DFT results

Formula & Space group & Method & Result \\
\hline
TbCoC & P42/mmc & DFT-r2SCAN & plasma frequency 0.89 eV; rms Fermi velocity 1.54 ×10⁵ m/s; resistivity times mean free path 102 ×10⁻¹⁶ Ω m²; lowest plasma frequency 0.73 eV; highest plasma frequency 0.97 eV; resistivity times mean free path along best axis 91.1 ×10⁻¹⁶ Ω m² \\
tetragonal Ba$_{2}$CeNbO$_{6}$ (barium cerium niobate) & I4/m & r2SCAN+U shifted to the HSE06 gap & calculated onset above band gap 2.40 eV; onset of direct absorption at 10 per μm 5.85 eV; direct absorption at 589 nm 0.24 per μm; efficiency of an ideal solar cell 0.5 μm thick by direct absorption 5.6 % \\